According to MS-PBEl, neutral N at an interstitial site (N_i) in WNbGeSi3 [P4mm, no. 99] (24-atom supercell, referenced to the pure elements) (remark: doubtful: it includes the strain energy of another functional's geometry) has a defect formation enthalpy ΔH_f of 3.0 eV. At the r2SCAN level, the (110) GaFe5V4 surface [P4/mmm, no. 123] (d_slab = 8.0 Å) (remark: doubtful) shows a mean NN distance of 2.463 Å, a film thickness t from the outermost nuclear positions of 7.227 Å and a minimum interatomic distance of 2.348 Å.